Simulation summary

AlAuMgCa [C2/m]; MACE-MPA-0 (machine-learned potential) (remark: without LO-TO splitting); maximum zone-center phonon frequency (no LO-TO splitting) 244 1/cm
1T-TaS<sub>2</sub>, lead on the tantalum site (Pb<sub>Ta</sub>), 1 in 18; PET-OMat-S (machine-learned potential) (remark: doubtful: it includes the strain energy of another functional's geometry); substitution energy E<sub>sub</sub> 3.88 eV
Ir<sub>2</sub>Mg<sub>2</sub>Sr [I4/mmm], (100) face, 13.1 Å film; GGA-PBEsol; surface energy γ 1.30 J m-2
Ga2AlNAs2 [Cm], (010) surface, 5.6 Å film; vdW-DF; ionization potential (IP) 5.20 eV
Al<sub>6</sub>RuFe [Pmn2<sub>1</sub>]; B1WC; median energy of optical excitations 3.714 eV
Al<sub>5</sub>CoHf [P4/mmm], neutral antisite cobalt on the aluminum sublattice (Co<sub>Al</sub>) (12-fold site), 28-atom cell; r²SCAN; density of electronic states g(E) within roughly 0.4 eV on either side of the Fermi level 0.321 states/eV per atom
ZrMgSb, (100) film, about 11 Å thick (on the ordered crystal's own axes); DFT-LDA; density of electronic states g(E) within roughly 0.2 eV on either side of the Fermi level 0.508 states/eV per atom
MgGe<sub>2</sub>I<sub>6</sub> [P-1]; HSE; calculated widest band gap in the vicinity of the Fermi level 2.957 eV; calculated HOMO-LUMO gap 2.957 eV
AuAgPd<sub>2</sub>Sb<sub>8</sub> [I4/mmm]; GGA-PBEsol; D<sub>calc</sub> 8.412 g/cm^3; mean nearest-neighbour distance 2.856 Å; a 6.592 Å; lattice constant c 13.55 Å; avg. distance from Au to its 8 NNs 2.913 Å; avg. distance from Ag to its 8 NNs 2.928 Å
PtCu3 [P63/mmc], (0001) surface, 6.3 Å film; MEAM (force field); surface energy γ 1.37 J m-2
MgZrPd [P31m], neutral Pd-on-Mg antisite, 27-atom cell, from the pure elements; HSE (remark: doubtful: it includes the strain energy of another functional's geometry); formation energy E<sub>f</sub> -1.05 eV
Ag<sub>3</sub>Na<sub>9</sub>Sb<sub>4</sub>O<sub>16</sub> [P2]; r²SCAN (remark: doubtful: the cell and its end members may not have kept one structure); enthalpy of mixing ΔH<sub>mix</sub> from the P4122 end members Ag<sub>3</sub>SbO<sub>4</sub> and Na<sub>3</sub>SbO<sub>4</sub> 10.17 meV atom⁻¹